Simulation summary

- the second transition state in the aqueous cleavage of the Si-As bond of SiH2(OH)-AsH2 (a cluster model of arsenic-doped silicon) by NH2O⁻, 3 further explicit waters, etchant at 1 mol/L, associative path; at this point: Si-As breaks: B3LYP-D4/C-PCM d(Si–As) for the bond to the leaving group 3.120 Å, absolute value of the imaginary frequency 73 1/cm
- second intermediate in the aqueous cleavage of the Si-As bond of SiH2(OH)-AsH2 (a cluster model of arsenic-doped silicon) by OH⁻ with N(CH3)4⁺, 3 further explicit waters, etchant at 1 mol/L, its parts already together, associative path; at this point: with the bond broken and a new group on the center: B3LYP-D4/C-PCM d(Si–As) for the bond to the leaving group 4.218 Å